At the MACE-MPA-0 (machine-learned potential) level, CrB-type ZrSi (-1.5% biaxial strain in the (010) plane) shows a strain-induced change in total energy of 10.03 meV per atom and an average in-plane normal stress (+ tensile, − compressive) of -6.335 GPa.
At the PET-MAD-S 1.6 (machine-learned potential) level, Zn₂Pb₃SeTe₄ in C2/m, no. 12 (+1.6% uniaxial strain along [100]) shows a strain-induced change in total energy of 0.386 meV per atom and a uniaxial stress σ (positive in tension) of 0.233 GPa.
According to SevenNet-0 (machine-learned potential), NaMg4Sc in F-43m (+1.2% uniaxial strain along [111]) has a strain-induced change in total energy of 0.416 meV per atom and a uniaxial stress σ (positive in tension) of 0.432 GPa.
At the MACE-MPA-0 (machine-learned potential) level, RuFe5Pt2 in Cmmm (+1.5% shear strain between [100] and [010]) shows a strain-induced change in total energy of 1.068 meV per atom and a shear stress of 1.718 GPa.
At the PBE level, Al2TaNbO8 in Cm (+1.5% biaxial strain in the (001) plane, other dimensions held) shows a strain-induced change in total energy of 6.555 meV per atom and an average in-plane normal stress (+ tensile, − compressive) of 6.000 GPa.
At the LDA level, Sn₂NiAg₅ in Pmm2, no. 25 (+2.4% uniaxial strain along [001]) (remark: doubtful) shows a strain-induced change in total energy of 2.667 meV per atom.
According to PET-OMat-S (machine-learned potential), Nb₂HfPb₃O₉ in Cmmm, no. 65 (+1% biaxial strain in the (001) plane, other dimensions held) has a strain-induced change in total energy of 3.430 meV per atom and an average in-plane normal stress (+ tensile, − compressive) of 3.792 GPa.
According to PBEsol, Ga₆As₃PSb₂ in P1, no. 1 (+3% biaxial strain in the (001) plane, other dimensions held) has a strain-induced change in total energy of 19.03 meV per atom and an average in-plane normal stress (+ tensile, − compressive) of 4.110 GPa.